Crystal; Space group; Theory; Remark; ΔE_mix vs. Pna21 AgInS2 and Pna21 AgInSe2 [meV per atom]
monoclinic Ag2In2Se3S; Pc, no. 7; HSE12s; doubtful: it includes the strain energy of another functional's geometry; 0.625